Compound  Space group  System  Method  Remark  Result
SrAuSn2  Cmcm  (001) surface, 7.0 Å film  DFT-r2SCAN  -  average nearest-neighbor distance 2.916 Å; slab thickness between the outermost nuclei 5.230 Å; closest atom–atom distance 2.697 Å
PdGeSe4  P2/m  -  rVV10  -  DOS near EF (about ±0.2 eV) 0.322 states/eV per atom; Hill shear modulus 15.88 GPa; Hill-averaged Young's modulus 42.11 GPa; polycrystalline Poisson's ratio ν (Hill average) 0.326
CoPd2Al3  No. 123  (110) surface plane, 4.1 Å thick layer  PET-OMat-S (machine-learned potential)  -  surface energy γ 1.51 J m-2
TiMnO4  No. 13  neutral Mn monovacancy, pure-element reservoirs, 24-atom supercell  DFT-PBEsol  not the ground state  formation energy E_f 8.02 eV
In4Ga3N7  No. 8  S dopant on a N site (site 6 of 7), 1/21 substitution  DFT-r2SCAN  -  ΔE_sub 0.39 eV
Mg2IrAl3  P63/mmc  (10-10) surface, 13.6 Å film  DFT-PBEsol  -  calculated bandgap 0.00 eV
Ta2Ru3Pd3  Pmmm  In substituting for Pd (next to 2 Pd, 6 Ru and 4 Ta), 1 in 12  r2SCAN+SOC  doubtful: it includes the strain energy of another functional's geometry  ΔE_sub 0.32 eV
ZrTa2Al4  No. 139  neutral Zr-on-Al antisite, 28-atom host supercell  DFT (LDA)  -  DOS near EF (about ±0.4 eV) 0.538 states/eV per atom
In4N2AsSb  No. 25  neutral Sb monovacancy, 32-atom host supercell  DFT-PBEsol  -  DOS near EF (about ±0.4 eV) 0.222 states/eV per atom
AuCu3Zn4  No. 123  In dopant on a Zn site, 1/16 substitution  WC  doubtful: it includes the strain energy of another functional's geometry  ΔE_sub 0.68 eV
TaMoS3Te  No. 44  -  r2SCAN+rVV10  -  a-axis lattice constant 3.219 Å; lattice constant b 27.02 Å; c 5.733 Å
ferroelectric α-K2ZnBr4  P21  neutral Br vacancy (site 4 of 4), 28-atom cell  DFT (LDA)  -  cell spin magnetic moment 1 Bohr magnetons; max. atomic spin moment ms 0.262 Bohr magnetons
W3O8  No. 13  Mo dopant on a W site (site 1 of 2), 1/12 substitution  DFT-PBEsol  -  DOS near EF (about ±0.4 eV) 0.384 states/eV per atom; spin polarization near the Fermi level -4.36 %; cell spin magnetic moment 1.188 Bohr magnetons; max. atomic spin moment ms 0.851 Bohr magnetons
Fe2IrCo2NiGa2  No. 115  Pd dopant on a Ni site, 1/4 substitution  DFT-r2SCAN  -  DOS near EF (about ±0.4 eV) 0.433 states/eV per atom; spin polarization near the Fermi level -27.22 %; max. atomic spin moment ms 3.138 Bohr magnetons
AuAg2In  I4/mmm  (100) surface, 6.1 Å film  DFT-HSE06  -  calculated bandgap 0.00 eV
ordered In0.75Al0.25Sb  No. 8  Bi dopant on a Sb site (site 6 of 8), 1/16 substitution  DFT-PBEsol  doubtful: it relaxed to a cell whose proportions differ from the given one's by over 8%  ΔE_sub 0.33 eV
C15 TaCr2  -  Mo dopant on a Cr site, 1/16 substitution  HISS+SOC  -  DOS near EF (about ±0.4 eV) 0.531 states/eV per atom
La4Zn2In  No. 166  -  r2SCAN+SOC  -  DOS near EF (about ±0.2 eV) 1.003 states/eV per atom
Cu2ZrSTe2  P-1  neutral Zr-on-Cu antisite (next to 1 Cu, 2 S, 2 Te and 2 Zr), 24-atom cell, from the pure elements  MACE-MPA-0 (machine-learned potential)  -  formation energy E_f -0.48 eV
W7Mo5  No. 65  Re dopant on a W site (site 2 of 3), 1/14 substitution  DFT-HSE06  -  DOS near EF (about ±0.4 eV) 0.423 states/eV per atom
ordered Mn3Ge0.5Si0.5  No. 123  neutral Mn monovacancy (next to 4 Ge and 8 Mn), pure-element reservoirs, 32-atom supercell  r2SCAN+rVV10  doubtful: the cells may be in different spin or electronic states, so their differences needn't come from the stated change  formation energy E_f 1.44 eV
Zr3VN4  R-3m  Bi substituting for V, 1 in 4  DFT-PBEsol  -  DOS near EF (about ±0.4 eV) 0.443 states/eV per atom; spin polarization near the Fermi level 21.38 %; cell spin magnetic moment 3.323 Bohr magnetons; max. atomic spin moment ms 1.043 Bohr magnetons
FrLuSe2  No. 166  -  mBEEF  -  conduction-band effective mass 0.46 mₑ
Ti2CoAl  No. 160  -  DFT-r2SCAN  -  DOS near EF (about ±0.2 eV) 0.856 states/eV per atom; Fermi-surface average of vF 2.322 10⁵ m/s; spin polarization near the Fermi level -8.05 %; max. atomic spin moment ms 1.350 Bohr magnetons